First-principles data

| Formula | System | Theory | Remark | ECN(O) | Mean bond distance of O to its bonded neighbours [Å] |
|---|---|---|---|---|---|
| polar orthorhombic (Pca21) Hf0.5Zr0.5O2 with Ga on 6.25% of the cation sites and compensating vacancies on 1.56% of the O sites | stress-free, one quasi-random Hf15Zr15Ga2O63 cell | r2SCAN+rVV10 | - | 3.3 | 2.121 |
| polar orthorhombic (Pca21) Hf0.5Zr0.5O2 with Sc on 6.25% of the cation sites and compensating vacancies on 1.56% of the O sites | (001) film, +3% biaxial strain, one Hf15Zr15Sc2O63 SQS | r2SCAN+rVV10 | - | 3.3 | 2.149 |
| Gd,Ge-codoped t-ZrO2 (P42/nmc) with 12.5% Gd and 6.25% Ge on the cation sublattice and 3.12% of O sites vacant for charge compensation | unstressed, disorder represented by a single Zr26Gd4Ge2O62 quasirandom cell | r2SCAN+rVV10 | - | 3.1 | 2.119 |
| Ga-substituted Pbca Hf0.5Zr0.5O2 (antipolar orthorhombic), Ga/(all cations) = 6.25%, compensating O vacancy site fraction = 1.56% | coherent with the (111) plane of the polar phase at -2% biaxial strain, in its own most stable orientation, one SQS supercell (Hf15Zr15Ga2O63) | r2SCAN+rVV10 | - | 3.4 | 2.115 |
| P42/nmc-phase Hf0.5Zr0.5O2 whose cation sites are 3.12% Be and whose O sites are 1.56% vacant, the vacancies compensating the dopant | coherent with the (001) plane of the polar phase at -2% biaxial strain, in its own most stable orientation, one SQS supercell (Zr16Hf15BeO63) | r2SCAN+rVV10 | - | 3.3 | 2.107 |
| Ce-doped tetragonal Hf0.5Zr0.5O2 (P42/nmc) with 3.12% of the cation sites substituted | unstressed, disorder represented by a single Zr16Hf15CeO64 quasirandom cell | r2SCAN+rVV10 | - | 3.3 | 2.152 |
| B-doped monoclinic Hf0.5Zr0.5O2 (P21/c) with B on 6.25% of cation sites and charge-compensating vacancies on 1.56% of O sites | unstressed, disorder represented by a single Hf15Zr15B2O63 quasirandom cell | r2SCAN+rVV10 | - | 3.1 | 2.053 |
| polar o-Hf0.5Zr0.5O2 with 6.25% of the cations replaced by Ge | (001) film, +1% biaxial strain, one Hf15Zr15Ge2O64 SQS | r2SCAN+rVV10 | - | 3.2 | 2.113 |
| La,Ce-codoped t-HfO2 (P42/nmc) with 6.25% La and 3.12% Ce on the cation sublattice and 1.56% of O sites vacant for charge compensation | unstressed, disorder represented by a single Hf29La2CeO63 quasirandom cell | r2SCAN+rVV10 | the tetragonal cell is distorted, and is tetragonal only on average | 3.4 | 2.149 |
| monoclinic HfO2, space group P21/c, with Y on 12.5% and Ta on 12.5% of cation sites | unstressed, disorder represented by a single Hf24Y4Ta4O64 quasirandom cell | r2SCAN+rVV10 | - | 3.4 | 2.125 |
| monoclinic (P21/c) Hf0.75Zr0.25O2 with Ba on 3.12% of the cation sites and compensating vacancies on 1.56% of the O sites | stress-free, one quasi-random Hf23Zr8BaO63 cell | r2SCAN+rVV10 | - | 3.4 | 2.130 |
| polar orthorhombic (Pca21) Hf0.5Zr0.5O2 with Mg on 3.12% of the cation sites and compensating vacancies on 1.56% of the O sites | (001) film at -2% biaxial strain, one quasi-random Zr16Hf15MgO63 cell | r2SCAN+rVV10 | - | 3.4 | 2.118 |
| polar orthorhombic (Pca21) ZrO2 with Y on 6.25% of the cation sites, Ce on 3.12% of the cation sites and compensating vacancies on 1.56% of the O sites | stress-free, one quasi-random Zr29Y2CeO63 cell | r2SCAN+rVV10 | - | 3.4 | 2.152 |
| antipolar orthorhombic (Pbca) Hf0.5Zr0.5O2 where Nb fills 12.5% and charge-compensating vacancies fill 3.12% of the cation sites | unstressed, disorder represented by a single Zr14Hf13Nb4O64 quasirandom cell | r2SCAN+rVV10 | - | 3.3 | 2.118 |
| P42/nmc-phase Hf0.5Zr0.5O2 whose cation sites are 6.25% Gd and whose O sites are 1.56% vacant, the vacancies compensating the dopant | coherent with the (001) plane of the polar phase at +3% biaxial strain, in its own most stable orientation, one SQS supercell (Hf15Zr15Gd2O63) | r2SCAN+rVV10 | the tetragonal cell is distorted, and is tetragonal only on average | 3.3 | 2.158 |
| tetragonal (P42/nmc) Hf0.5Zr0.5O2 with Sc on 6.25% of the cation sites and compensating vacancies on 1.56% of the O sites | stress-free, one quasi-random Hf15Zr15Sc2O63 cell | r2SCAN+rVV10 | - | 3.4 | 2.148 |